DFT-r2SCAN predicts that ZrIrSn (space group P-62c) has a magnetic moment of 0.00 μ_B/atom.